DFT results

At the r2SCAN with spin–orbit coupling level, conduction-band electrons in LiCsBr2 (P4/nmm, #129) shows a peak relaxation-time-normalized power factor at 300 K of 2.5 ×10¹⁰ W/(m K² s), a peak relaxation-time-normalized power factor at 600 K of 9.0 ×10¹⁰ W/(m K² s) and a peak relaxation-time-normalized power factor at 900 K of 19 ×10¹⁰ W/(m K² s). According to HSE06 with spin–orbit coupling, conduction-band electrons in AlGaCaSe4 (P4/nbm, #125) has a peak relaxation-time-normalized power factor at 300 K of 13 ×10¹⁰ W/(m K² s), a peak relaxation-time-normalized power factor at 600 K of 38 ×10¹⁰ W/(m K² s) and a peak relaxation-time-normalized power factor at 900 K of 61 ×10¹⁰ W/(m K² s). According to HSE06 with spin–orbit coupling, conduction-band electrons in ScLiS2 (R-3m, #166) has a peak relaxation-time-normalized power factor at 300 K of 13 ×10¹⁰ W/(m K² s), a peak relaxation-time-normalized power factor at 600 K of 36 ×10¹⁰ W/(m K² s) and a peak relaxation-time-normalized power factor at 900 K of 64 ×10¹⁰ W/(m K² s). According to HSE06 with spin–orbit coupling, conduction-band electrons in CaC4O4 (I4_1/amd, #141) has a peak relaxation-time-normalized power factor at 300 K of 13 ×10¹⁰ W/(m K² s), a peak relaxation-time-normalized power factor at 600 K of 25 ×10¹⁰ W/(m K² s) and a peak relaxation-time-normalized power factor at 900 K of 29 ×10¹⁰ W/(m K² s).